DFT results

Sc4Bi2O in I4/mmm, no. 139 by DFT (PBEsol) (remark: without LO-TO splitting) => highest optical phonon frequency at Γ 474 1/cm
YbRhIn5 in P4/mmm, no. 123 by hybrid DFT (HSE06) (remark: doubtful) => density of states N(E) averaged over approximately E_F ± 0.4 eV 0.331 states/eV per atom
Pd4In3 in R-3, no. 148, Al_In center, 1 out of 12 by DFT (r2SCAN) => unit-cell edge length c 5.584 angstrom, ⟨d⟩ from the doped site to its 14 NNs 2.928 angstrom, atomic volume change ΔΩ/Ω_0 -1.271 %
IrGe4 in P3121, Zr substituting for Ir, 1 in 6 by rev-vdW-DF2 => density of states N(E) averaged over approximately E_F ± 0.4 eV 0.331 states/eV per atom
Hf2CoCu3Al2 in P3m1, no. 156, Cd_Cu center (next to 3 Al, 3 Co, 1 Cu and 4 Hf), 1 out of 12 by DFT (PBEsol) => density of states N(E) averaged over approximately E_F ± 0.4 eV 0.497 states/eV per atom
CrNbCN(11-20) in R3m, no. 160, 7.6 Å thin film by hybrid DFT (HSE06) (remark: doubtful) => work function 3.7 eV
Ba2LaZrO6 in C2/m, no. 12, V_O (q = 0) center (3-fold site), 30-atom host supercell by hybrid DFT (HSE06) => density of states N(E) averaged over approximately E_F ± 0.4 eV 0.622 states/eV per atom
Ag7In3 in C2/m, no. 12 by WC (remark: doubtful: it includes the strain energy of another functional's geometry) => E_form 0.0 eV per atom
Ti4IrRh(101) in P4/mmm, no. 123, 8.7 Å thin film by DFT (r2SCAN) => average distance from each atom to its closest neighbor 2.584 angstrom, film thickness t from the outermost nuclear positions 7.664 angstrom, shortest nearest-neighbor distance 2.491 angstrom
RuIr2Co2(10-10) in P-3m1, no. 164, 6.9 Å thin film by DFT (r2SCAN) (remark: doubtful) => work function 4.7 eV
UHg2(11-20) in P6/mmm, no. 191, 7.6 Å thin film by DFT (r2SCAN) (remark: doubtful: it includes the strain energy of another functional's geometry) => surface energy σ 0.9 J/m²
CaPdIn2(001) in Cmcm, no. 63, 11.6 Å thin film by HSE03 => work function 4.1 eV